DFT (r2SCAN) gives NaLi3GeO4 (I41/a) a basal-plane hole effective mass of 8.3 m_e and a hole mass parallel to the c-axis of 22 m_e. DFT (r2SCAN) predicts that KNa₂CuO₂ (I4mm) has a basal-plane hole effective mass of 9.8 m_e and a hole mass parallel to the c-axis of 1.8 m_e.